YIn<sub>3</sub>Se<sub>4</sub> [No. 166] (at T = 300 K) was studied in r2SCAN+rVV10, where its median free path (heat carriers) equals 2.7 nm, its median speed (heat carriers) equals 1.6 km/s and its median lifetime (heat carriers) equals 1.7 ps. Within r²SCAN, Sc2OSe2 [C2/m] (at 600 K) is found to have a median free path (heat carriers) of 16 nm, a median speed (heat carriers) of 2.6 km/s and a median lifetime (heat carriers) of 5.3 ps. Within r2SCAN+rVV10, Rb<sub>2</sub>PdSe<sub>2</sub> [No. 71] (at T = 300 K) is found to have a median free path (heat carriers) of 18 nm, a median speed (heat carriers) of 1.9 km/s and a median lifetime (heat carriers) of 8.8 ps. Within r²SCAN, CuAlGeSe4 [I-4] (at 600 K) is found to have a median free path (heat carriers) of 56 nm, a median speed (heat carriers) of 2.3 km/s and a median lifetime (heat carriers) of 22 ps. MnGe<sub>2</sub>Se<sub>4</sub> [No. 166] (at T = 600 K) was studied in r2SCAN+rVV10, where its median free path (heat carriers) equals 6.8 nm, its median speed (heat carriers) equals 1.9 km/s and its median lifetime (heat carriers) equals 3.5 ps. MgHgO2 [R-3m] (at 600 K) was studied in r²SCAN, where its median free path (heat carriers) equals 17 nm, its median speed (heat carriers) equals 3.9 km/s and its median lifetime (heat carriers) equals 5.7 ps. Within r2SCAN+rVV10, SrCaZnSbAs [Cmc21] (at 300 K) is found to have a median free path (heat carriers) of 27 nm, a median speed (heat carriers) of 2.2 km/s and a median lifetime (heat carriers) of 11 ps. Ca5MgS6 [C2/m] (at 300 K) was studied in r²SCAN, where its median free path (heat carriers) equals 39 nm, its median speed (heat carriers) equals 3.4 km/s and its median lifetime (heat carriers) equals 10 ps. Sr<sub>2</sub>Ti<sub>7</sub>O<sub>16</sub> [No. 148] (at T = 300 K) was studied in r²SCAN, where its median free path (heat carriers) equals 5.2 nm, its median speed (heat carriers) equals 3.8 km/s and its median lifetime (heat carriers) equals 1.7 ps. SrAl<sub>4</sub>O<sub>7</sub> [No. 15] (at T = 300 K) was studied in r²SCAN, where its median free path (heat carriers) equals 51 nm, its median speed (heat carriers) equals 3.4 km/s and its median lifetime (heat carriers) equals 12 ps. Within r2SCAN+rVV10, MnPtS<sub>4</sub> [No. 12] (at T = 300 K) is found to have a median free path (heat carriers) of 120 nm, a median speed (heat carriers) of 2.7 km/s and a median lifetime (heat carriers) of 36 ps. Within r2SCAN+rVV10, chalcopyrite CdSiSb<sub>2</sub> (at T = 600 K) is found to have a median free path (heat carriers) of 76 nm, a median speed (heat carriers) of 1.9 km/s and a median lifetime (heat carriers) of 29 ps.